| Crystal | Functional | Static dielectric constant | experimental value |
|---|---|---|---|
| tetragonal MgF2 | r2SCAN+D3 | 5.1 | static permittivity = 5.1 (ceramic, hot-pressed) |